When the tetragonal ordered InAs₀.₅Sb₀.₅(1 1 0) surface in No. 122 (6.7 Å film) is calculated with MS-B86bl, the ionization energy is 4.7 eV. We ran LDA on a 2D slab of monoclinic Hf1 Pt1 S3 Se1 in No. 6 (1 layer) (remark: doubtful) and found that its ionization energy is 6.3 eV. When the trigonal Cu1 La1 Mg1 P2(112̄0) surface in No. 156 (8.2 Å film) is calculated with PBEsol, the ionization energy is 3.7 eV. We ran LDA on the monoclinic Mg1 Te4 Y2(0 1 0) surface in No. 12 (8.5 Å film) and found that its ionization energy is 5.8 eV. We ran MS-B86bl on the orthorhombic Cu1 S1 Sc1 Se2 Sr1(1 1 0) surface in No. 63 (11.2 Å film) and found that its ionization energy is 4.6 eV. We ran PBEsol on the (110) surface of γ-CuI in F-43m (10.5 Å film) and found that its ionization energy is 4.6 eV. Measurements on CuI (F-43m) find an ionisation energy of 5.2 eV. When the monoclinic K1 Li1 O2 Zn1(1 1 0) surface in No. 12 (9.4 Å film) is calculated with PBEsol, the ionization energy is 3.8 eV. When the (110) surface of LaTl5Te4 in C2/m (8.9 Å film) is calculated with TASK, the ionization energy is 4.6 eV.